Relaxed structures from a DFT study of these cases:
- Sb in place of one Ni atom in the top plane of the ferromagnetic Ni(111) surface
- Sb in place of one Ni atom 2.0 Å below the ferromagnetic Ni(111) surface
- Sb in place of one Ni atom 4.0 Å below the ferromagnetic Ni(111) surface

They can include metastable forms, forms that only their symmetry keeps from distorting, and reference structures, such as a clean host or a free molecule. Many lattices were held, and may come from another functional. Learned potentials proposed many of the starting structures, and made any amorphous part.

A slab (53 Ni and 1 Sb atoms, net moment 29.3 μB), relaxed in rev-vdW-DF2 with the first 18 atoms held:
54
Lattice="7.4071 0 0 -3.7035 6.4147 0 0 0 23.6" pbc="T T F"
Ni 0 1.425 5.5
Ni 2.469 1.425 5.5
Ni 4.938 1.425 5.5
Ni -1.234 3.564 5.5
Ni 1.234 3.564 5.5
Ni 3.703 3.564 5.5
Ni -2.469 5.702 5.5
Ni 0 5.702 5.5
Ni 2.469 5.702 5.5
Ni 1.234 0.713 7.516
Ni 3.704 0.713 7.516
Ni 6.172 0.713 7.516
Ni 0 2.851 7.516
Ni 2.469 2.851 7.516
Ni 4.938 2.851 7.516
Ni -1.234 4.989 7.516
Ni 1.234 4.989 7.516
Ni 3.704 4.989 7.516
Ni 0 0.002 9.531
Ni 2.469 0 9.529
Ni 4.938 0.002 9.531
Ni -1.235 2.138 9.536
Ni 1.233 2.137 9.531
Ni 3.705 2.137 9.531
Ni -2.467 4.275 9.531
Ni -0.002 4.275 9.531
Ni 2.469 4.276 9.532
Ni 2.469 1.426 11.544
Ni 1.234 3.563 11.545
Ni 3.704 3.563 11.545
Ni -2.469 5.701 11.544
Ni 0.001 5.701 11.544
Ni 2.469 5.702 11.545
Ni -0.001 1.426 11.555
Ni 4.939 1.426 11.554
Ni -1.234 3.562 11.555
Ni 1.233 0.714 13.558
Ni 3.706 0.714 13.558
Ni 6.172 0.721 13.575
Ni -0.007 2.847 13.576
Ni 4.946 2.847 13.576
Ni 2.469 2.852 13.554
Ni -1.234 4.987 13.558
Ni 1.235 4.989 13.554
Ni 3.703 4.988 13.554
Ni 2.469 0.001 15.549
Ni 2.469 4.277 15.538
Ni 1.271 2.134 15.56
Ni 3.666 2.134 15.56
Ni -2.484 4.313 15.56
Ni 0.013 4.312 15.56
Ni -3.681 6.386 15.56
Ni 1.211 6.386 15.56
Sb -1.235 2.139 16.137

A slab (53 Ni and 1 Sb atoms, net moment 28.6 μB), relaxed in rev-vdW-DF2 with the first 18 atoms held:
54
Lattice="7.4071 0 0 -3.7035 6.4147 0 0 0 23.6" pbc="T T F"
Ni 0 1.425 5.5
Ni 2.469 1.425 5.5
Ni 4.938 1.425 5.5
Ni -1.234 3.564 5.5
Ni 1.234 3.564 5.5
Ni 3.703 3.564 5.5
Ni -2.469 5.702 5.5
Ni 0 5.702 5.5
Ni 2.469 5.702 5.5
Ni 1.234 0.713 7.516
Ni 3.704 0.713 7.516
Ni 6.172 0.713 7.516
Ni 0 2.851 7.516
Ni 2.469 2.851 7.516
Ni 4.938 2.851 7.516
Ni -1.234 4.989 7.516
Ni 1.234 4.989 7.516
Ni 3.704 4.989 7.516
Ni 2.469 0 9.54
Ni -1.235 2.141 9.529
Ni 1.24 2.142 9.523
Ni 3.698 2.141 9.523
Ni -2.469 4.276 9.54
Ni 0 4.276 9.54
Ni 2.469 4.27 9.523
Ni -3.701 6.413 9.53
Ni 1.232 6.413 9.529
Ni 0.025 1.44 11.517
Ni 4.912 1.44 11.517
Ni 2.469 5.672 11.517
Ni 2.469 1.431 11.555
Ni -1.235 3.57 11.568
Ni 1.239 3.561 11.555
Ni 3.699 3.561 11.555
Ni -2.464 5.699 11.568
Ni -0.005 5.699 11.568
Ni 1.282 0.71 13.604
Ni 3.658 0.711 13.604
Ni 0.021 2.892 13.604
Ni 2.469 2.851 13.592
Ni 4.917 2.891 13.604
Ni 3.729 4.949 13.604
Ni -1.234 4.989 13.609
Ni 1.21 4.95 13.604
Sb 6.174 0.712 13.658
Ni 1.236 2.139 15.611
Ni 3.703 2.138 15.611
Ni -2.462 4.279 15.621
Ni -0.006 4.28 15.621
Ni 2.469 4.275 15.611
Ni -1.234 6.407 15.621
Ni -1.234 2.176 15.737
Ni -3.67 6.395 15.738
Ni 1.202 6.395 15.737

A slab (53 Ni and 1 Sb atoms, net moment 28.8 μB), relaxed in rev-vdW-DF2 with the first 18 atoms held:
54
Lattice="7.4071 0 0 -3.7035 6.4147 0 0 0 23.6" pbc="T T F"
Ni 0 1.425 5.5
Ni 2.469 1.425 5.5
Ni 4.938 1.425 5.5
Ni -1.234 3.564 5.5
Ni 1.234 3.564 5.5
Ni 3.703 3.564 5.5
Ni -2.469 5.702 5.5
Ni 0 5.702 5.5
Ni 2.469 5.702 5.5
Ni 1.234 0.713 7.516
Ni 3.704 0.713 7.516
Ni 6.172 0.713 7.516
Ni 0 2.851 7.516
Ni 2.469 2.851 7.516
Ni 4.938 2.851 7.516
Ni -1.234 4.989 7.516
Ni 1.234 4.989 7.516
Ni 3.704 4.989 7.516
Ni 1.233 2.143 9.545
Ni -1.206 2.156 9.502
Ni 3.673 2.156 9.501
Ni 0.002 4.275 9.545
Ni 2.465 4.275 9.545
Ni 1.233 6.382 9.502
Ni -2.47 4.286 9.554
Ni -3.697 6.411 9.554
Ni -1.243 6.411 9.554
Ni 0.049 1.425 11.601
Ni 2.415 1.426 11.601
Sb 4.935 1.428 11.612
Ni -1.212 3.61 11.601
Ni 1.232 3.565 11.585
Ni 3.676 3.611 11.601
Ni -2.471 5.703 11.611
Ni -0.029 5.66 11.601
Ni 2.494 5.66 11.601
Ni 0.003 2.855 13.639
Ni 2.461 2.855 13.639
Ni 1.232 4.984 13.639
Ni 1.232 0.706 13.66
Ni 3.668 0.695 13.718
Ni 6.203 0.695 13.718
Ni 4.935 2.891 13.718
Ni -1.244 4.995 13.66
Ni 3.708 4.995 13.66
Ni 1.232 2.139 15.643
Ni -0.003 4.278 15.643
Ni 2.467 4.278 15.643
Ni -1.231 2.143 15.676
Ni 3.695 2.143 15.676
Ni -2.472 4.291 15.693
Ni -3.695 6.409 15.693
Ni -1.249 6.409 15.693
Ni 1.232 6.409 15.676
